DFT results

According to r²SCAN, Ca6Pd2Ga [Immm] has an electrons per atom (filled shells, Pd 4d) of 9.7, a band centre from the Fermi level (filled shells, Pd 4d) of -3.03 eV, an electrons per atom (filled shells, Ga 4s) of 1.7, a band centre from the Fermi level (filled shells, Ga 4s) of -5.63 eV, an electrons per atom (filled shells, Ga 4p) of 3.4 and a band centre from the Fermi level (filled shells, Ga 4p) of -1.19 eV.
According to r²SCAN, RhPd4Pt15 [P4/mmm] has a nearest neighbours (Pt–Pt) of 2.76 Å, a nearest neighbours (Rh–Pt) of 2.76 Å and a nearest neighbours (Pd–Pt) of 2.77 Å.